We ran RPBE//rev-vdW-DF2 on C2H5* dissociation to C2H4* + H* over Si-terminated TiSi(210) (lattice constants b < c < a) and found that its reaction barrier measured from the adsorbed reactant is 0.76 eV.

When the reaction O-H* + Mo(C6H6)2 → O-Mo(C6H6)(C6H6·H)* at a full inhibitor layer of (dimethylamino)trimethylsilane (bound by SiMe3(NMe2) + H* → SiC3H9* + C2H7N; 2.8 per nm²), less one molecule per cell, on a-SiO2 (4.1 OH/nm²) (surface cell area 1.45 nm²) is calculated with r²SCAN+rVV10 (remark: one patch of a glass that a learned potential made; the slab has a lower form), the q_B(reacting O, TS) from Bader charge analysis is -1.47 e, the q_B(reacting H, TS) from Bader charge analysis is 0.36 e, the q_B(reacting Mo, TS) from Bader charge analysis is 1.29 e and the q_B(reacting C, TS) from Bader charge analysis is -0.28 e.

We ran transition-state theory on ωB97M(2)//PBE0-D3(BJ) on the gas-phase reaction Rh(EtCp)(CO)2 + NH3 → Rh(NH2)(CO)2 + EtCpH (remark: not checked against measurements; the saddle lies below the separated products; the barrier from the reactants' complex may be much higher) and found that its log10 of the rate per molecule in s⁻¹ at a co-reactant partial pressure of 100 Pa and 200 °C is -14.3, its log10 of the rate per molecule in s⁻¹ at a co-reactant partial pressure of 100 Pa and 300 °C is -10.6 and its log10 of the rate per molecule in s⁻¹ at a co-reactant partial pressure of 100 Pa and 400 °C is -8.7.

When an unsupported 6-cation-layer (001) slab cleaved from ferroelectric o-HfO2 (Pca21) (polarization along c, 1×2 surface cell, positive and negative polar surfaces bearing 2 OH⁻ and 2 H⁺ respectively, Sm-doped (2 on Hf sites, with 1 O vacancy, per 52 Å² cell), dopants in the surface cation layer on the negative side) is calculated with LDA on r²SCAN+rVV10 geometries (remark: not checked against measurements; sensitive to the arrangement of H), the Δ[E_vac(+P face) − E_vac(−P face)] on doping is 0.28 eV.

When Nb substituting for one Al atom in the top layer of Al/Sc-terminated Al3Sc(111) is calculated with BEEF-vdW on rescaled rev-vdW-DF2 geometries (remark: the same calculation in rev-vdW-DF2 missed its lab check on pure metals), the energy to replace one aluminum atom with niobium using the elemental solids as reservoirs is 1.48 eV and the E_segr from a like site at 4.9 Å depth to this site (negative if exothermic) is 0.33 eV.

When TiCl4 adsorbed on a full inhibitor layer of acetylacetone (enol) (bound by Hacac → C5H7O2* + ½ H2; 3.4 per nm²) on bare TiN(100) (1.78 nm² cell) is calculated with r²SCAN+rVV10 (remark: the adsorbed precursor is ionized, so this holds only at about one per cell), the d_min(Cl_molecule–H_inhibitor) is 2.71 Å, the precursor Ti height above the top non-hydrogen atom of the undisturbed layer is 3.3 Å and the net Bader charge on the adsorbed molecule is -0.59 e.

When the transition state of the gas-phase reaction Si(CH3)3(N(CH3)2) + Si(NH2)(OSiH3)3 → Si(CH3)3(NHSi(OSiH3)3) + HN(CH3)2 (singlet path; second reactant: a molecular model of an amino group on oxide; surface modeled: silicon oxynitride) is calculated with ωB97X-D3(BJ), the d(H–N) of the forming bond is 1.06 Å and the MBO of the forming H–N bond is 0.80.

When the Va(Zr)–H(i) complex in ordered Hf0.5Zr0.5O2 (space group Pc, No. 7) (ordered alloy, lowest-energy configuration for each charge state) is calculated with r²SCAN (remark: not checked against measurements), the Ω_rel for q = -1 with E_F at the valence-band maximum is 4.4 Å3, the relaxation volume for q = -1, E_F at the CBM is 2.3 Å3, the ∂E^f/∂ε_biax, (001) plane, tensile ε > 0, q = -1, E_F = VBM is 20 meV/% and the strain derivative of the defect formation energy under uniaxial tension along [100], charge state -1, Fermi level at the VBM is 79 meV/%.

We ran PBEsol on r²SCAN geometries on the model's 2 Ta atoms bonded to six N and two Ta in the electrode in a stack of monoclinic HfO2(001) between TaN(001) electrodes (remark: atoms' shifts narrowly missed their lab check; one small model of the interface; the stack has a lower, rebuilt form) and found that its avg. Ta 4f ΔBE (initial state, vs. electrode-interior avg.) is -0.29 eV, its min. initial-state Ta 4f BE shift vs. the mean BE inside the electrode is -0.31 eV and its maximum initial-state Ta 4f core-level shift relative to the mean line inside the electrode is -0.26 eV.

When wurtzite BeO alloyed with Zn at 41.7% of the cation sites (relaxed lattice parameters and positions (zero stress), one Be28Zn20O48 SQS, no configurational averaging) is calculated with GGA-PBEsol (remark: not checked against measurements), the lattice parameter a is 2.916 Å and the c-axis lattice parameter is 4.730 Å.

When a Zn atom (bonded to 5 O; 2.49 Å from the defect) at interstitial H (charge +1; as a hydroxyl; nearest metals Ga at 2.4 Å, Zn at 2.5 Å, In at 2.9 Å, Zn at 2.9 Å and Zn at 3.0 Å) in amorphous InGaZnO4 of low density (5.24 g/cm³) is calculated with LAK on r²SCAN geometries (remark: such values missed their lab check; a learned potential made the glass; includes a lasting rearrangement of the glass), the ⁶⁷Zn quadrupolar coupling constant C_Q is 14.7 MHz.

We ran GGA-PBEsol on polar orthorhombic ZrO2 (space group Pca2_1) with compensating V_O on 3.12% of O sites and Al on 12.5% of cation sites, the dopants filling adjacent cation planes normal to the b axis in turn (Zr28Al4O62 supercell, zero stress) (remark: not checked against measurements; the polar phase is strongly distorted) and found that its lattice parameter a is 5.207 Å, its b-axis lattice parameter is 5.012 Å and its c-axis lattice parameter is 5.056 Å.

We ran PBE0-D3(BJ)//ωB97X-D3(BJ) on the reaction CuCl(CO)(g) + e⁻ → CuCl⁻(g) + CO⁺(g) + e⁻ (remark: not checked against measurements) and found that its thermodynamic threshold energy at 0 K is 14.41 eV.

When the SiH3⁺ + V(SiH3)2 + 2e⁻ fragmentation channel of gas-phase V(SiH3)3 under electron impact is calculated with ωB97M-V//ωB97X-D3(BJ) (remark: not checked against measurements), the thermodynamic threshold energy at 0 K is 9.51 eV.

When wurtzite ZnO:Mg with 25% cation substitution and Mg columns running along the c axis (Zn36Mg12O48 supercell, zero stress) is calculated with DFT-LDA (remark: not checked against measurements), the static dielectric tensor component ε_11 = ε_22 at constant strain (3 ∥ c) is 7.93 and the static dielectric constant along c at fixed strain is 8.77.

We ran HSE06 on r²SCAN geometries on Ge-doped InP (F-43m, 6.1×10²⁰ cm⁻³, 3.12% of P sites substituted) (neutral dopant repeated periodically, cell clamped at the dopant-free r2SCAN+rVV10 lattice, SO coupling ignored) (remark: not checked against measurements) and found that its VBM shift upon doping, with host-core alignment is 0.201 eV, its spectral weight retained by the valence band edge is 84 %, its Ge character of the VBM is 10 %, its host-core-aligned shift of the conduction band minimum (CBM) with doping is 0.066 eV, its spectral weight retained by the conduction band edge is 98 % and its Ge contribution to the conduction band minimum is 1.2 %.